{"compound": "orthorhombic HfPtSi", "space_group": "Pnma", "method": "r2SCAN meta-GGA", "theoretical density [g/cm^3]": 13.92, "decomposition energy ΔEd (compound minus competing phases) [meV/atom]": -98, "atomisation energy per atom [eV atom⁻¹]": 6.76, "DOS(EF) [per eV per atom]": 0.07}
{"compound": "NiAu2GeO4", "space_group": "P2/m", "method": "r2SCAN+U", "theoretical density [g/cm^3]": 10.26, "decomposition energy ΔEd (compound minus competing phases) [meV/atom]": 22}
{"compound": "tetragonal Sr2OTe", "space_group": "P4/nmm", "method": "r2SCAN+rVV10", "theoretical density [g/cm^3]": 4.94, "decomposition energy ΔEd (compound minus competing phases) [meV/atom]": 1, "atomisation energy per atom [eV atom⁻¹]": 4.85}
{"compound": "tetragonal In2TeO6 (indium tellurate)", "space_group": "P42/mnm", "method": "r2SCAN meta-GGA", "theoretical density [g/cm^3]": 6.77, "decomposition energy ΔEd (compound minus competing phases) [meV/atom]": 24, "atomisation energy per atom [eV atom⁻¹]": 4.24}
{"compound": "Hg3SbBr2Cl", "space_group": "Pm", "method": "r2SCAN+rVV10", "theoretical density [g/cm^3]": 6.71, "decomposition energy ΔEd (compound minus competing phases) [meV/atom]": 83, "atomisation energy per atom [eV atom⁻¹]": 1.75}
{"compound": "ilmenite-type magnesium metastannate", "method": "r2SCAN meta-GGA", "theoretical density [g/cm^3]": 5.62, "decomposition energy ΔEd (compound minus competing phases) [meV/atom]": 9, "atomisation energy per atom [eV atom⁻¹]": 5.01}
{"compound": "Ba4SnSb", "space_group": "I41/amd", "method": "r2SCAN meta-GGA", "theoretical density [g/cm^3]": 4.53, "decomposition energy ΔEd (compound minus competing phases) [meV/atom]": 25, "atomisation energy per atom [eV atom⁻¹]": 3.24, "DOS(EF) [per eV per atom]": 0.33}
{"compound": "monoclinic La4GeSbTe2", "space_group": "P2/m", "method": "DFT (PBEsol)", "theoretical density [g/cm^3]": 6.46, "decomposition energy ΔEd (compound minus competing phases) [meV/atom]": 7, "DOS(EF) [per eV per atom]": 0.31}